Al8As7Sb (Cm), neutral Al-on-As antisite (Al_As) (site 4 of 7), periodic cell with 32 atoms; r2SCAN (remark: doubtful: the moment doesn't fit the electron count, so bands are partly filled on this k-mesh); cell spin magnetic moment 1.333 μB; largest local spin magnetic moment μ_spin 0.216 μB
B-ditantalum pentoxide, Mn dopant on a Ta site (Mn_Ta), 1/8 substitution; HSE06; computed E_gap (HOMO-LUMO) 1.857 eV; cell spin magnetic moment 2 μB; largest local spin magnetic moment μ_spin 2.583 μB
Ac2MnNiO6 (C2/m), Ge substituting for Mn, 1 in 4; PBEsol; cell spin magnetic moment 17 μB; largest local spin magnetic moment μ_spin 2.675 μB
bowieite (dirhodium trisulfide), (010) surface, 8.9 Å thick film; HISS; computed minimum direct energy gap 1.022 eV; vs observed: bulk Rh2S3 (orthorhombic, Pbcn): band gap = 0.8 eV (thermal gap)
SnTa2O6 (010) (C2/m), 3.8 Å thick film; HSE06; electron affinity χ 3.32 eV
Sn3Ni2RhLa3, thin film exposing the (10-10) face, roughly 13 angstroms thick, using the ordered phase's crystallographic axes, outermost lanthanum atoms replaced by yttrium; HSE06; computed E_gap 0.00 eV
K2MgZrSeS3 (Pm); r2SCAN; effective mass of electrons 0.64 m_0
Mo3NbSe6Te2 (P1), Sb dopant on a Se site (Sb_Se) (site 1 of 6), 1/12 substitution; PET-MAD-S 1.6 (machine-learned potential) (remark: doubtful: it includes the strain energy of another functional's geometry); substitution energy 1.59 eV